Compound  System  Functional  Remark  Fermi contact hyperfine coupling a_iso of ¹⁷O [MHz]  Anisotropic ¹⁷O hyperfine coupling constant b (A∥ = a + 2b) [MHz]  ¹⁷O quadrupolar coupling constant CQ [MHz]  net spin within the atom's Voronoi cell [electrons]
ferroelectric orthorhombic hafnium(IV) oxide  magnesium substituting for hafnium, charge -1, spin 1/2, about C1 symmetry, nucleus: O with 2 Hf at 1.99 to 2.07 Å and 1 Mg at 2.15 Å, 2.67 Å from the atom with the most spin  PBEsol on HSE06 geometries  this charge is never the stable one; the electron may be partly the host's own  -5.78  -14.3  -0.32  0.092